rev-vdW-DF2 gives Ta(CH3O)(NH3) adsorbed on N-terminated ε-TaN(10-11) a shortest bond from adsorbate Ta to surface N of 2.03 Å, a shortest bond from adsorbate Ta to surface Ta of 2.87 Å, a Ta-O bond length within the adsorbate of 1.89 Å, a C-O bond length within the adsorbate of 1.41 Å and a Ta-N bond length within the adsorbate of 2.31 Å.